Computed values

[PBE+U] BiCrVO6 in P42nm: lattice constant a = 4.715 Å, lattice constant c = 9.483 Å
[PBE] orthorhombic TiWO5 in Amm2, +2.4% biaxial strain parallel to (010): volume = 13.8 Å³ per atom